DFT results

1. CaGa2Se2S2 (Cccm): DFT-r2SCAN electron DOS effective mass 0.44 m₀, effective density of states at the conduction band edge at 300 K 7.4e+18 cm⁻³, spacing of the two lowest CBs 0.69 eV, hole effective mass m_p* 0.73 m₀, hole density-of-states effective mass 1.4 m₀, valence-band effective DOS at 300 K 4e+19 cm⁻³
2. La2Pd3InGe4 (P-4m2, no. 115): DFT-r2SCAN plasma energy 4.19 eV, rms band velocity at the Fermi level 6.39 ×10⁵ m/s, product of resistivity and mean free path 18.9 ×10⁻¹⁶ Ω m², plasma frequency along the direction where it is lowest 2.43 eV, highest plasma frequency ω_p in any direction 4.83 eV, electrical resistivity times electron mean free path (ρ·λ) for transport along the best axis 14.7 ×10⁻¹⁶ Ω m²
3. Ba12Pd6Sb (Im-3, no. 204): DFT-r2SCAN volume 38.8 Å3/atom
4. Rb2KSbS4 (I-42m, no. 121): DFT-HSE06 computed energy gap 3.37 eV
5. Cu2HgO (I4_1/amd, no. 141): DFT-r2SCAN electron DOS effective mass 1.3 m₀, effective density of states at the conduction band edge at 300 K 3.8e+19 cm⁻³, spacing of the two lowest CBs 0.64 eV, hole effective mass m_p* 1.5 m₀, hole density-of-states effective mass 4.9 m₀, valence-band effective DOS at 300 K 2.7e+20 cm⁻³
6. La2Mg3Ge6 (Cmcm, no. 63): DFT-r2SCAN germanium 4p occupation number per atom 3.1, occupied Ge 4p band center relative to the valence band maximum -2.50 eV
7. antiperovskite Sc3AlN: DFT-r2SCAN reflectivity (450 nm) 57 %, reflectivity (550 nm) 50 %, reflectivity (633 nm) 53 %, reflectivity (650 nm) 53 %
8. Cs2Ce2SeS3 (P3m1, no. 156): r2SCAN+rVV10 volumetric mass density 4.65 g/cm³